Calculated properties

* W3MoS4Se4 (space group Cm), -0.8% biaxial strain in the (100) plane: PBE+D3(BJ) directional harmonic mean hole mass ⟨1/mh*⟩⁻¹ 0.825 mₑ, strain energy per atom 2.093 meV/atom, mean biaxial stress (tension positive) -2.143 GPa